Computed values

At the PET-OMat-S (machine-learned potential) level, trigonal W4IrRhAl6 in P-3m1, no. 164 shows a ΔHf of -0.29 eV/atom.